DFT results

Task: estimate the transition-state theory on HSE06-D3(BJ)//r2SCAN+rVV10 result for the ligand transfer F* + CF3COOH → CF3COO* + HF, which hands CF3COO to a top Si atom (originally bonded to 3 O and 1 F) on alpha-cristobalite SiO2 (101) surface bearing 4.9 F per square nanometre (1.63 nm² cell) (remark: r2SCAN+rVV10 missed its lab check on barriers).
Answer: log10 of the rate per empty site in s⁻¹ for gas-phase reactant at 1 Torr crossing the barrier at 150 °C -9.5, log10 of the rate per empty site in s⁻¹ for gas-phase reactant at 1 Torr crossing the barrier at 250 °C -7.7, log10 of the rate per empty site in s⁻¹ for gas-phase reactant at 1 Torr crossing the barrier at 350 °C -6.5, log10 of the surface reaction rate constant in s⁻¹ at 150 °C, from the adsorbed state -2.1, log10 of the surface reaction rate constant in s⁻¹ at 250 °C, from the adsorbed state 0.5 and log10 of the surface reaction rate constant in s⁻¹ at 350 °C, from the adsorbed state 2.3